Calculated properties

When AgMoPt2 (P4/mmm) is calculated with r²SCAN, the density of states within about 0.2 eV of the Fermi energy is 0.545 states/eV per atom, the Fermi-surface average of v_F is 5.648 10⁵ m/s, the direction-averaged Drude plasma frequency is 5.970 eV, the ω_p (basal plane) is 6.104 eV, the c-axis Drude plasma frequency is 5.693 eV and the ρ × λ (directional average) is 9.296 10⁻¹⁶ Ω m².
We ran HSE on AgAlSc (P-6m2) and found that its density of states within about 0.2 eV of the Fermi energy is 0.576 states/eV per atom, its Fermi-surface average of v_F is 5.107 10⁵ m/s, its Voigt–Reuss–Hill shear modulus is 53.64 GPa, its Young's modulus E in the Hill approximation is 133.6 GPa, its C11 is 183.2 GPa and its C12 is 57.91 GPa.
We ran HSE on ordered Ba0.5Ca0.5Au (P4/mmm) and found that its density of states within about 0.2 eV of the Fermi energy is 0.535 states/eV per atom.
When BaNiSe3 (P6_3/mmc) is calculated with GGA-PBEsol, the density of states within about 0.2 eV of the Fermi energy is 0.755 states/eV per atom, the C11 is 54.03 GPa, the C12 is 52.71 GPa, the C13 is 29.84 GPa, the C33 is 56.12 GPa and the C44 is -9.95 GPa.
We ran HISS on HfZrLiAg (P4mm) and found that its density of states within about 0.2 eV of the Fermi energy is 0.387 states/eV per atom.
When Pt2Se6Ti (P-3m1) (pressurized to 6 GPa) is calculated with MS-B86bl, the density of states within about 0.2 eV of the Fermi energy is 0.241 states/eV per atom.
When NbNiGe (P63mc) (on the lattice of ZrNiGe) is calculated with DFT-LDA, the density of states within about 0.2 eV of the Fermi energy is 0.776 states/eV per atom.
We ran HSE on Ru3Si4W (R3) and found that its density of states within about 0.2 eV of the Fermi energy is 0.324 states/eV per atom, its Voigt–Reuss–Hill shear modulus is 111.8 GPa, its Young's modulus E in the Hill approximation is 290.2 GPa, its C11 is 424.2 GPa, its C12 is 154.7 GPa and its C13 is 127.1 GPa.
We ran r²SCAN+SOC on BInSb2 (R3m) and found that its density of states within about 0.2 eV of the Fermi energy is 0.300 states/eV per atom.
When GeTeY (P4/nmm) is calculated with TM, the density of states within about 0.2 eV of the Fermi energy is 0.507 states/eV per atom.
We ran rev-vdW-DF2 on Ag3HF2 (P-3m1) and found that its density of states within about 0.2 eV of the Fermi energy is 0.093 states/eV per atom.
When AlPt4Ti (Cmmm) (+3% (001) biaxial strain) is calculated with WC, the density of states within about 0.2 eV of the Fermi energy is 0.426 states/eV per atom.
When CTa2 (R-3m) is calculated with HSE, the density of states within about 0.2 eV of the Fermi energy is 0.460 states/eV per atom and the Fermi-surface average of v_F is 4.296 10⁵ m/s.
We ran WC+SOC on FeIn (Pm-3m) and found that its density of states within about 0.2 eV of the Fermi energy is 1.335 states/eV per atom, its Fermi-surface average of v_F is 2.683 10⁵ m/s and its maximum local spin moment is 2.215 Bohr magnetons.
We ran rVV10 on SrAuIn2Ge (I4mm) (+1% uniaxial strain along [110]) and found that its density of states within about 0.2 eV of the Fermi energy is 0.293 states/eV per atom, its energy difference ΔE with respect to the unstrained lattice is 0.435 meV atom⁻¹ and its σ_uniaxial (tensile > 0) is 0.581 GPa.
When D019 WIr3 (P63/mmc) is calculated with r²SCAN-L (remark: doubtful), the density of states within about 0.2 eV of the Fermi energy is 0.563 states/eV per atom.
We ran vdW-DF-cx on B2CaPt6 (P6/mmm) and found that its density of states within about 0.2 eV of the Fermi energy is 0.285 states/eV per atom.
We ran HSE on Al5MoSc2 (I4mm) (fixed Sc2MoGa5 cell) and found that its density of states within about 0.2 eV of the Fermi energy is 0.342 states/eV per atom.
When Hf4ScTi (Amm2) (+2.4% (100) biaxial strain) is calculated with WC, the density of states within about 0.2 eV of the Fermi energy is 0.782 states/eV per atom.
When Nb3Ru (Immm) is calculated with GGA-PBEsol, the density of states within about 0.2 eV of the Fermi energy is 0.609 states/eV per atom, the Fermi-surface average of v_F is 5.220 10⁵ m/s, the direction-averaged Drude plasma frequency is 6.022 eV and the ρ × λ (directional average) is 9.233 10⁻¹⁶ Ω m².
When Nb3IrRu2 (P4/mmm) is calculated with DFT-LDA, the density of states within about 0.2 eV of the Fermi energy is 0.896 states/eV per atom.
When CoNi2Ga (P4/mmm) (-3% uniaxial strain along [001]) is calculated with r²SCAN+rVV10, the density of states within about 0.2 eV of the Fermi energy is 0.594 states/eV per atom, the Fermi-surface average of v_F is 2.871 10⁵ m/s, the degree of spin polarisation around E_F is -63.20 %, the maximum local spin moment is 1.790 Bohr magnetons, the energy difference ΔE with respect to the unstrained lattice is 4.372 meV atom⁻¹ and the σ_uniaxial (tensile > 0) is -3.873 GPa.
When HfLaOY2 (P4/mmm) is calculated with r²SCAN, the density of states within about 0.2 eV of the Fermi energy is 1.043 states/eV per atom, the direction-averaged Drude plasma frequency is 3.587 eV, the ω_p (basal plane) is 3.414 eV, the c-axis Drude plasma frequency is 3.910 eV, the ρ × λ (directional average) is 13.69 10⁻¹⁶ Ω m² and the ab-plane ρ × λ is 17.11 10⁻¹⁶ Ω m².
When HfAuCuAl (F-43m) (on the lattice of HfIrCuAl) is calculated with DFT-LDA, the density of states within about 0.2 eV of the Fermi energy is 0.305 states/eV per atom and the Fermi-surface average of v_F is 7.234 10⁵ m/s.